Simulation summary

Ru(C2H5)Cp(CO)2 adsorbed on Ru(0001) precovered with 10.1 H per nm², 1.59 nm² cell; rev-vdW-DF2 (remark: the search may have missed a lower arrangement of the layer); shortest bond from adsorbate Ru to surface Ru 2.75 Å; shortest bond from adsorbate C to surface Ru 1.95 Å; shortest bond from adsorbate O to surface Ru 2.15 Å; longest Ru-C bond length within the adsorbate 2.32 Å; longest C-C bond length within the adsorbate 1.51 Å; longest C-O bond length within the adsorbate 1.27 Å